DFT results

Compound & Symmetry & Case & Method & Remark & Result \\
\hline
HfAuCuIn & F-43m, no. 216 & - & HSE06 & - & density of states within about 0.2 eV of the Fermi level 0.279 states/eV per atom; mean Fermi velocity 8.601 10⁵ m/s \\
NbW2MoS8 & Pm, no. 6 & two-dimensional (2D) nanosheet, 2L & r²SCAN & - & density of states within about 0.2 eV of the Fermi level 0.280 states/eV per atom \\
ScTiIr & - & (001) slab, thickness ≈ 8 Å, indices referred to the ordered cell, La substituted for the outermost Sc & EV93 & - & density of states within about 0.2 eV of the Fermi level 0.963 states/eV per atom; spin polarisation near the Fermi level -1.04 %; largest spin moment on one atom 0.452 μB \\
CaNiGa4 & Pmma, no. 51 & (001) surface, film thickness 20.5 Å & BEEF-vdW & - & density of states within about 0.2 eV of the Fermi level 0.308 states/eV per atom \\
Hf2Zr7 & P-62m, no. 189 & (10-10) surface, film thickness 22.4 Å & r²SCAN & - & density of states within about 0.2 eV of the Fermi level 1.191 states/eV per atom \\
Ba6Mg5Ag & Cmmm, no. 65 & (010) surface, film thickness 9.0 Å & r2SCAN+SOC & doubtful & density of states within about 0.2 eV of the Fermi level 1.145 states/eV per atom \\
Hf2CSi & P63/mmc, no. 194 & (11-20) surface, film thickness 8.1 Å & r²SCAN & doubtful & density of states within about 0.2 eV of the Fermi level 0.530 states/eV per atom \\
Zr2AuGe2 & P4/mbm, no. 127 & (100) surface, film thickness 13.6 Å & rev-vdW-DF2 & - & density of states within about 0.2 eV of the Fermi level 0.596 states/eV per atom \\
Ta3In & P4/mmm, no. 123 & (110) surface, film thickness 9.6 Å & r2SCAN+D3(BJ) & - & density of states within about 0.2 eV of the Fermi level 0.763 states/eV per atom \\
RhPdZnAl & P4mm, no. 99 & (110) surface, film thickness 8.5 Å & HSE12s & - & density of states within about 0.2 eV of the Fermi level 0.284 states/eV per atom \\
Ta3MoGa2C2 & P3m1, no. 156 & (11-20) surface, film thickness 6.2 Å & HSE06 & - & density of states within about 0.2 eV of the Fermi level 0.394 states/eV per atom \\
YNiGa2 & Cmcm, no. 63 & - & PBEsol & - & density of states within about 0.2 eV of the Fermi level 0.424 states/eV per atom \\
ScHfAg & - & (001) slab, ~12 Å thick ({001} of the parent tetragonal lattice), outermost Sc replaced by Li & r²SCAN & - & density of states within about 0.2 eV of the Fermi level 0.894 states/eV per atom \\
Ni5Al & P-62m & (10-10) surface, 3.7 Å film & LDA & - & density of states within about 0.2 eV of the Fermi level 1.631 states/eV per atom; spin polarisation near the Fermi level -64.04 %; largest spin moment on one atom 0.502 μB \\
BaNiSi & - & (001) slab, thickness ≈ 8 Å, indices referred to the ordered cell & BEEF-vdW & - & density of states within about 0.2 eV of the Fermi level 0.836 states/eV per atom \\
IrRh3 & I4/mmm, no. 139 & - & r2SCAN+SOC & - & density of states within about 0.2 eV of the Fermi level 1.129 states/eV per atom; mean Fermi velocity 4.631 10⁵ m/s \\
Ta3AsP2 & P-6m2, no. 187 & (11-20) surface, film thickness 9.9 Å & LDA & - & density of states within about 0.2 eV of the Fermi level 0.474 states/eV per atom \\
Ta2Nb2CN3 & P-3m1, no. 164 & (11-20) surface, film thickness 7.7 Å & optB88-vdW & - & density of states within about 0.2 eV of the Fermi level 0.494 states/eV per atom \\
manganese disilicide (MnSi2) & I4/mmm, no. 139 & - & r²SCAN & - & density of states within about 0.2 eV of the Fermi level 0.208 states/eV per atom; mean Fermi velocity 4.845 10⁵ m/s; spin polarisation near the Fermi level 84.53 %; shear modulus (Hill average) 141.2 GPa; Young's modulus (Hill average) 344.2 GPa; elastic constant C11 295.1 GPa \\
ZrTiSn & - & (001) film, about 8 Å thick (on the ordered crystal's own axes) & r²SCAN & - & density of states within about 0.2 eV of the Fermi level 0.856 states/eV per atom; spin polarisation near the Fermi level 12.50 %; largest spin moment on one atom 0.830 μB \\
RuPd5GeSi2 & Amm2, no. 38 & (110) surface, film thickness 5.2 Å & r²SCAN & - & density of states within about 0.2 eV of the Fermi level 0.444 states/eV per atom \\
PtCu & I41/amd, no. 141 & (001) surface, film thickness 3.8 Å & TM & - & density of states within about 0.2 eV of the Fermi level 1.151 states/eV per atom \\
Ir2CoGe4 & - & (110) slab, thickness ≈ 10 Å, indices referred to the ordered cell, Al substituted for the outermost Ge & SG4 & - & density of states within about 0.2 eV of the Fermi level 0.612 states/eV per atom \\
LaCoAl & C2/m & (010) surface, 8.9 Å film & r²SCAN & - & density of states within about 0.2 eV of the Fermi level 0.787 states/eV per atom \\